transition-state theory on HSE06-D3(BJ)//r2SCAN+rVV10 predicts that the reaction AsH3(g) + H* → AsH2* + H2(g) (exchange with a surface group; the two bonds swap partners) at a surface Si atom that is rebonded to a step on hydrogen-covered silicon (001)-2×1 surface containing rebonded SB steps (4.73 nm² surface cell) (remark: not checked against measurements; a lower path may exist) has a log10 of the rate constant in s⁻¹ from the adsorbed state at 800 °C of 2.0 and a log10 of the rate constant in s⁻¹ from the adsorbed state at 1000 °C of 3.6. transition-state theory on HSE06-D3(BJ)//r2SCAN+rVV10 gives the reaction O-H* + O-AlCl2* → (O)2AlCl* + HCl (later ligand exchange; following O-H* + AlCl3 → O-AlCl2* + HCl; the grafted Al is bonded to one O and one OH of the surface) on amorphous SiO₂ surface with an OH density of 4.1 nm⁻² (1.45 nm² surface cell) (remark: r2SCAN+rVV10 missed its lab check on barriers; one patch of a glass that a learned potential made; the products lie above the transition state) a decadic logarithm of the kinetic constant for passing over the barrier, k in s⁻¹, at 100 °C of -4.2, a decadic logarithm of the kinetic constant for passing over the barrier, k in s⁻¹, at 200 °C of -0.5, a decadic logarithm of the kinetic constant for passing over the barrier, k in s⁻¹, at 300 °C of 1.9 and a decadic logarithm of the kinetic constant for passing over the barrier, k in s⁻¹, at 400 °C of 3.6.